crystal, symmetry, theory, average phonon frequency of the Ba atoms [cm-1], average phonon frequency of the Ga atoms [cm-1], average phonon frequency of the Te atoms [cm-1], average phonon frequency of the Se atoms [cm-1]
BaGa₂Se₂Te₂, Cccm, r2SCAN+rVV10, 77, 168, 104, 133